Formula	Space group	Functional	Mean atomic volume [Å³/atom]
Bi<sub>2</sub>PtSr	Cmmm	DFT (PBEsol)	29.1
CsLiO<sub>6</sub>Ta<sub>2</sub>	Pmm2	DFT (PBEsol)	13.2